Within r2SCAN meta-GGA, N on the O site (site 5 of 5) in SiO₂ (#5) (6.25% N) (remark: doubtful) is found to have a maximum spin magnetic moment on a single atom of 0.585 μB.
The (100) surface of IrO2 (P42/mnm) (11.4 Å film) was studied in BLYP, where its E_surf equals 1.82 J/m2.
AuCu3-type YSn₃(111) surface (8.0 Å film) was studied in WC (remark: doubtful), where its DOS near EF (about ±0.2 eV) equals 0.480 states/eV per atom.
Within mBJ, Al4TaNb3O16 (Immm) is found to have a conduction-band effective mass of 1.21 m_0.
Within vdW-DF-C09, the (100) surface of Cs2S3 (Cmc21) (11.7 Å film) (remark: doubtful: it includes the strain energy of another functional's geometry) is found to have an E_surf of 0.35 J/m2.
Within DFT (PBEsol), In(001) surface (#64) (10.1 Å film) is found to have an E_surf of 0.45 J/m2. In the lab, In (I4/mmm) shows a mean surface energy of 0.63 J/m² (generally measured just below melting point).
ordered Hf₀.₇₅Zr₀.₂₅Al₃ (#38) was studied in SevenNet-0 (machine-learned potential), where its transverse elastic wave velocity in the polycrystal equals 2.245 km/s and its θD from elastic constants equals 291.6 K.
Within DFT-LDA, TaRe(100) surface (#65) (9.4 Å film) is found to have a DOS near EF (about ±0.2 eV) of 0.882 states/eV per atom.
TaInS₂(11-20) surface (#187) (5.0 Å film) was studied in DFT (PBE), where its electron work function equals 4.03 eV.
Within DFT (PBE), FeB-type HfSi(100) surface (#62) (3.5 Å film) is found to have a mean NN distance of 2.551 Å, a slab thickness between the outermost nuclei of 1.947 Å and a minimum distance between any two atoms of 2.483 Å.
YScInAlO₆ (#146) was studied in HSE06 hybrid DFT, where its calculated band-gap energy equals 5.34 eV.
Within DFT (PBEsol), a neutral Ge-site vacancy (site 3 of 3) in ordered Ge₁.₅SnSi₀.₅N₄ (#6) (28-atom cell) is found to have an average displacement of first-nearest-neighbor atoms away from the defect site of 0.013 Å and a greatest distance moved by any host atom of 0.527 Å.